- initially clean Mo(110) with 7.2 H atoms added per nm², recoil ejection of Mo from the surface, kick along the outward normal to Mo, 10 Mo-Mo and 2 Mo-H bonds to the surface, 1.11 Å below the highest atom, 0.84 nm² cell at 0 K, one trajectory at 8.211 eV recoil: r2SCAN molecular dynamics normal component of the Mo kinetic energy after 13.99 fs 7.13 eV, normal component of the Mo kinetic energy after 27.19 fs 6.04 eV, normal component of the Mo kinetic energy after 42.59 fs 4.81 eV, normal component of the Mo kinetic energy after 60.19 fs 3.52 eV, normal component of the Mo kinetic energy after 79.99 fs 2.35 eV, normal component of the Mo kinetic energy after 106.39 fs 1.45 eV